First-principles data

- amorphous carbon-doped silicon oxide (SiCOH) with a methyl/Si molar ratio of one third (represented by Si30C10O55H30), one H2 molecule, most stable site in a single supercell, center 3.01 Å from the nearest unperturbed host atom, shortest guest–host distance d(H–O) = 2.67 Å: r²SCAN+rVV10 (remark: not checked against measurements; the glass is a bond-switching model) incorporation energy relative to the isolated gas species (negative if bound) -0.11 eV, ZPE correction to E_sol 0.05 eV
- InGaZnO4 quenched into the amorphous state at 3 K ps⁻¹, O atom (of a hydroxyl; neighbours In at 2.12 Å (which has 6 O), In at 2.14 Å (6 O); H at 0.980 Å; 0.98 Å from the defect) at interstitial H (charge +1; as a hydroxyl; nearest metals Ga at 2.5 Å, Ga at 2.5 Å, In at 2.7 Å, In at 2.7 Å and In at 3.0 Å): HSE06 ΔSCF on r²SCAN geometries (remark: a learned potential made the glass; without the cell's charged background, about 0.2 eV higher per unit of positive charge) oxygen 1s core-level binding energy minus its mean value in the film without defects 1.30 eV
- alpha-quartz SiO2 (space group P3221, #154), P–H defect pair (P_Si–H_i), charge -1, spin 1/2, about C1 symmetry, nucleus: Si with 4 O at 1.59 to 1.63 Å, 2.97 Å from the atom with the most spin: r²SCAN on HSE06 geometries (remark: this charge is never the stable one; the isotropic part lacks core polarization) A_iso(²⁹Si) -13.5 MHz, anisotropic part b of the silicon-29 hyperfine interaction (where A∥ = a + 2b) -1.62 MHz
- single Ru atom adsorbed on Cu(111): transition-state theory on RPBE with r²SCAN+rVV10's prefactor (remark: the same calculation in r2SCAN+rVV10 missed its lab check on barriers; only a scale, as the barrier is under 3 kT) Γ_hop per path in the easiest direction at 25 °C 1.1e+12 s⁻¹, Γ_hop per path in the easiest direction at 100 °C 1.2e+12 s⁻¹, Γ_hop per path in the easiest direction at 250 °C 1.4e+12 s⁻¹, Γ_hop per path in the easiest direction at 400 °C 1.4e+12 s⁻¹